First-principles data

According to r2SCAN, Ti3InN (Cmcm, No. 63) has an electrons per atom (filled shells, Ti 3d) of 2.8, a band centre from the Fermi level (filled shells, Ti 3d) of -1.86 eV, an electrons per atom (filled shells, In 5s) of 1.2, a band centre from the Fermi level (filled shells, In 5s) of -6.25 eV, an electrons per atom (filled shells, In 5p) of 2.6 and a band centre from the Fermi level (filled shells, In 5p) of -2.47 eV.
At the r2SCAN level, Y6Ni2Sb (Immm, No. 71) shows an electrons per atom (filled shells, Y 4d) of 2.1, a band centre from the Fermi level (filled shells, Y 4d) of -1.62 eV, an electrons per atom (filled shells, Ni 3d) of 8.9, a band centre from the Fermi level (filled shells, Ni 3d) of -2.02 eV, an electrons per atom (filled shells, Sb 5s) of 1.5 and a band centre from the Fermi level (filled shells, Sb 5s) of -10.00 eV.
At the r2SCAN level, Ag3SCl (P21, No. 4) shows an electrons per atom (filled shells, Ag 4d) of 9.8, a band centre from the valence band top (filled shells, Ag 4d) of -3.34 eV, an electrons per atom (filled shells, S 3p) of 4.9, a band centre from the valence band top (filled shells, S 3p) of -3.22 eV, an electrons per atom (filled shells, Cl 3p) of 5.6 and a band centre from the valence band top (filled shells, Cl 3p) of -3.34 eV.
At the r2SCAN level, TlPaGeO5 (C2/c) shows an electrons per atom (filled shells, Pa 5f) of 1.5, a band centre from the valence band top (filled shells, Pa 5f) of -2.40 eV, an electrons per atom (filled shells, Ge 4s) of 0.6, a band centre from the valence band top (filled shells, Ge 4s) of -7.43 eV, an electrons per atom (filled shells, Ge 4p) of 0.9 and a band centre from the valence band top (filled shells, Ge 4p) of -4.24 eV.
At the r2SCAN level, Zr3Pd4Bi4 (Pm) shows an electrons per atom (filled shells, Bi 6p) of 3.5 and a band centre from the Fermi level (filled shells, Bi 6p) of -3.16 eV.
At the r2SCAN+rVV10 level, Cs3RbK2Cl6 (C2/m) shows an electrons per atom (filled shells, Cs 5p) of 6.0, a band centre from the valence band top (filled shells, Cs 5p) of -5.88 eV, an electrons per atom (filled shells, Rb 4p) of 6.0, a band centre from the valence band top (filled shells, Rb 4p) of -8.11 eV, an electrons per atom (filled shells, K 3p) of 6.0 and a band centre from the valence band top (filled shells, K 3p) of -10.87 eV.
According to r2SCAN, Ag4S2F3 (C2/c, No. 15) has an electrons per atom (filled shells, Ag 4d) of 9.8, a band centre from the Fermi level (filled shells, Ag 4d) of -3.08 eV, an electrons per atom (filled shells, S 3p) of 4.2, a band centre from the Fermi level (filled shells, S 3p) of -4.37 eV, an electrons per atom (filled shells, F 2p) of 5.7 and a band centre from the Fermi level (filled shells, F 2p) of -4.29 eV.
At the r2SCAN+rVV10 level, Cs2RbTaPo4 (I-42m) shows an electrons per atom (filled shells, Cs 5p) of 6.0, a band centre from the valence band top (filled shells, Cs 5p) of -8.59 eV, an electrons per atom (filled shells, Rb 4p) of 6.0, a band centre from the valence band top (filled shells, Rb 4p) of -11.18 eV, an electrons per atom (filled shells, Ta 5d) of 3.7 and a band centre from the valence band top (filled shells, Ta 5d) of -1.65 eV.
At the r2SCAN+rVV10 level, Y6GaTe3S2 (C2/m, No. 12) shows an electrons per atom (filled shells, Te 5s) of 1.6, a band centre from the Fermi level (filled shells, Te 5s) of -12.50 eV, an electrons per atom (filled shells, Te 5p) of 4.5, a band centre from the Fermi level (filled shells, Te 5p) of -4.10 eV, an electrons per atom (filled shells, S 3p) of 4.7 and a band centre from the Fermi level (filled shells, S 3p) of -5.33 eV.
According to r2SCAN, EuRuGa (P4/nmm, No. 129) has an electrons per atom (filled shells, Ga 4s) of 1.1, a band centre from the Fermi level (filled shells, Ga 4s) of -6.60 eV, an electrons per atom (filled shells, Ga 4p) of 2.0 and a band centre from the Fermi level (filled shells, Ga 4p) of -2.37 eV.
At the r2SCAN+U level, AgCuFeO4 (C2/m, No. 12) shows an electrons per atom (filled shells, Ag 4d) of 9.6, a band centre from the valence band top (filled shells, Ag 4d) of -2.46 eV, an electrons per atom (filled shells, Cu 3d) of 9.1, a band centre from the valence band top (filled shells, Cu 3d) of -4.42 eV, an electrons per atom (filled shells, Fe 3d) of 5.7 and a band centre from the valence band top (filled shells, Fe 3d) of -6.15 eV.
At the r2SCAN+U level, RbU(SO4)2 (P63/mmc, No. 194) shows an electrons per atom (filled shells, S 3p) of 1.2, a band centre from the valence band top (filled shells, S 3p) of -9.25 eV, an electrons per atom (filled shells, O 2p) of 4.8 and a band centre from the valence band top (filled shells, O 2p) of -5.97 eV.
At the r2SCAN level, Tl2VSe2F (P21/m, No. 11) shows an electrons per atom (filled shells, Tl 6s) of 1.7, a band centre from the valence band top (filled shells, Tl 6s) of -5.12 eV, an electrons per atom (filled shells, Tl 6p) of 0.7, a band centre from the valence band top (filled shells, Tl 6p) of -4.41 eV, an electrons per atom (filled shells, V 3d) of 3.6 and a band centre from the valence band top (filled shells, V 3d) of -1.55 eV.
According to r2SCAN, GdCo2B2C (I4/mmm) has an electrons per atom (filled shells, B 2p) of 2.6, a band centre from the Fermi level (filled shells, B 2p) of -4.31 eV, an electrons per atom (filled shells, C 2p) of 3.3 and a band centre from the Fermi level (filled shells, C 2p) of -4.48 eV.
At the r2SCAN level, Ni15Zn4Ga (P4/mmm, No. 123) shows an electrons per atom (filled shells, Ga 4p) of 2.6 and a band centre from the Fermi level (filled shells, Ga 4p) of -4.35 eV.
According to r2SCAN, ScIrPdZn (F-43m) has an electrons per atom (filled shells, Zn 3d) of 10 and a band centre from the Fermi level (filled shells, Zn 3d) of -7.24 eV.
At the r2SCAN level, MgAg2Ga (P63/mmc, No. 194) shows an electrons per atom (filled shells, Ag 4d) of 9.8, a band centre from the Fermi level (filled shells, Ag 4d) of -5.43 eV, an electrons per atom (filled shells, Ga 4s) of 1.5, a band centre from the Fermi level (filled shells, Ga 4s) of -6.37 eV, an electrons per atom (filled shells, Ga 4p) of 2.8 and a band centre from the Fermi level (filled shells, Ga 4p) of -2.97 eV.
According to r2SCAN+rVV10, Cs3Li2I5 (Imm2, No. 44) has an electrons per atom (filled shells, Cs 5p) of 6.0, a band centre from the valence band top (filled shells, Cs 5p) of -7.53 eV, an electrons per atom (filled shells, I 5p) of 5.7 and a band centre from the valence band top (filled shells, I 5p) of -1.06 eV.
At the r2SCAN+rVV10 level, Al2GeTe4 (I-4) shows an electrons per atom (filled shells, Al 3p) of 1.8, an electrons per atom (filled shells, Ge 4s) of 1.9, a band centre from the valence band top (filled shells, Ge 4s) of -7.47 eV, an electrons per atom (filled shells, Ge 4p) of 2.0, an electrons per atom (filled shells, Te 5s) of 1.7 and a band centre from the valence band top (filled shells, Te 5s) of -11.66 eV.
According to r2SCAN, Zn5SeS4 (I-4m2) has an electrons per atom (filled shells, Zn 3d) of 10, a band centre from the valence band top (filled shells, Zn 3d) of -6.27 eV, an electrons per atom (filled shells, Se 4p) of 5.2, a band centre from the valence band top (filled shells, Se 4p) of -2.27 eV, an electrons per atom (filled shells, S 3p) of 5.2 and a band centre from the valence band top (filled shells, S 3p) of -2.77 eV.
According to r2SCAN, Mg2CuIn (P63/mmc) has an electrons per atom (filled shells, Cu 3d) of 9.8, a band centre from the Fermi level (filled shells, Cu 3d) of -3.70 eV, an electrons per atom (filled shells, In 5s) of 1.5, a band centre from the Fermi level (filled shells, In 5s) of -6.16 eV, an electrons per atom (filled shells, In 5p) of 3.4 and a band centre from the Fermi level (filled shells, In 5p) of -2.98 eV.
According to r2SCAN+U, KCr(CO3)(PO4) (P21, No. 4) has an electrons per atom (filled shells, K 3p) of 6.0, a band centre from the valence band top (filled shells, K 3p) of -11.32 eV, an electrons per atom (filled shells, Cr 3d) of 3.9, a band centre from the valence band top (filled shells, Cr 3d) of -3.14 eV, an electrons per atom (filled shells, C 2p) of 1.4 and a band centre from the valence band top (filled shells, C 2p) of -5.64 eV.
At the r2SCAN level, Ba2SrNp3N8 (R3m, No. 160) shows an electrons per atom (filled shells, Ba 5p) of 5.9, a band centre from the valence band top (filled shells, Ba 5p) of -12.08 eV, an electrons per atom (filled shells, Np 6d) of 2.0, a band centre from the valence band top (filled shells, Np 6d) of -2.77 eV, an electrons per atom (filled shells, Np 5f) of 3.8 and a band centre from the valence band top (filled shells, Np 5f) of -1.17 eV.
According to r2SCAN+rVV10, C10H9ClN4S (P-1, No. 2) has an electrons per atom (filled shells, C 2p) of 2.7, a band centre from the valence band top (filled shells, C 2p) of -5.49 eV, an electrons per atom (filled shells, H 1s) of 0.6, a band centre from the valence band top (filled shells, H 1s) of -6.27 eV, an electrons per atom (filled shells, N 2p) of 3.1 and a band centre from the valence band top (filled shells, N 2p) of -5.37 eV.